Computed values

Co-Al compound Co8Al [#139], (001)-oriented surface, film thickness 5.2 Å / PBEsol / calculated band gap: 0.0 eV
MgCo3Al2 [P4/mmm], (110) surface, 8.1 Å film / LDA / calculated band gap: 0.0 eV
antiferroelectric sodium cyanide / HISS / calculated band gap: 7.8 eV
Ag-Cu compound Ag5Cu [#164] / HSE06 / calculated band gap: 0.0 eV